Simulation summary

compound  symmetry  system  expt.  method  remark  compression modulus [GPa]
Co6NiPd  Pmn2_1, No. 31  2 + 2 superlattice  -  EAM (force field)  -  179
Zn4SeSTe2  P3m1, No. 156  1 + 1 superlattice  -  PET-OMat-S (machine-learned potential)  -  51
Cs2MgCdBr6  P-3m1, No. 164  1 + 1 superlattice  -  PET-MAD-S 1.6+D3(BJ) (machine-learned potential)  -  16
Sc2TaNbRu4  P4/nmm, No. 129  2 + 2 superlattice  -  SevenNet-l3i5 (machine-learned potential)  -  197
CsRbSe  P4/nmm, No. 129  1 + 1 superlattice  -  PBE  -  13
LaCoNiGe2  P4/mmm  2 + 2 superlattice  -  PET-OMat-S (machine-learned potential)  -  103
CuAu-ordered Ga2SbAs  P-4m2, No. 115  1 + 1 superlattice  -  LDA  doubtful: the k-mesh, or the interpolation on it, may be too coarse  65
AgPb  P4/mmm, No. 123  1 + 1 superlattice  -  EAM (force field)  doubtful  67
TaNbCN  P3m1  2 + 2 superlattice  -  MACE-MPA-0 (machine-learned potential)  -  328
Cd3HgS2Te2  P3m1, No. 156  -  -  PET-MAD-S 1.6 (machine-learned potential)  -  46
In4Ga2Sb3As3  Pmn2_1, No. 31  2 + 2 superlattice  -  PET-OMat-S (machine-learned potential)  -  44
Co2Ir2NiCu3  P1, No. 1  2 + 2 superlattice  -  MACE-MPA-0 (machine-learned potential)  -  196
HgZnSiSe2S2  P-4  2 + 2 superlattice  -  PET-OMAD-S (machine-learned potential)  -  39
Sc4AlInN6  Pmmm, No. 47  1 + 1 superlattice  -  PET-OMAD-S (machine-learned potential)  -  202
SiGe  Pmma  2 + 2 superlattice  -  Tersoff (force field)  -  86
BaCaNCl  R3m, No. 160  -  -  PBE  -  47
Co2PdPtNi2  P3m1, No. 156  1 + 1 superlattice  -  EAM (force field)  -  174
MnFeCo  I4mm, No. 107  -  -  PET-OMat-S (machine-learned potential)  -  131
Li2MgAg  Pmmm, No. 47  3 + 3 superlattice  -  SevenNet-0 (machine-learned potential)  -  30
Na6ZnAl2  C2/m, No. 12  -  -  SevenNet-l3i5 (machine-learned potential)  -  18
Y2MnNiO6  P-3m1  2 + 2 superlattice  -  PET-OMat-S (machine-learned potential)  -  145
Fe2MnCoB4  Pm  1 + 1 superlattice  -  PET-OMat-S (machine-learned potential)  -  250
TiSnSi2Ge4  P-42m, No. 111  1 + 1 superlattice  -  PBE  -  59
HfZr2MoC2N2  Cm, No. 8  1 + 1 superlattice  -  MACE-MPA-0 (machine-learned potential)  -  202
NiAgCu2  P4/mmm, No. 123  -  -  EAM (force field)  -  112
TaWN  P3m1, No. 156  3 + 3 superlattice  -  PET-OMat-S (machine-learned potential)  -  282
HfZrGeSiO8  P2, No. 3  2 + 2 superlattice  -  MACE-MPA-0 (machine-learned potential)  -  217
diamond cubic Si  Fd-3m  -  bulk modulus = 99 GPa (experimental reference value)  SevenNet-0 (machine-learned potential)  -  98
B3 aluminum antimonide  -  -  bulk modulus = 57.3 GPa (4-coordinated)  MS2  -  58
CsCl-type LiMg  -  -  -  vdW-DF  -  25
ZrNiGe half-Heusler  -  -  -  PET-OMat-S (machine-learned potential)  -  139
Co4NiCu3  P2  -  -  MACE-MPA-0 (machine-learned potential)  -  177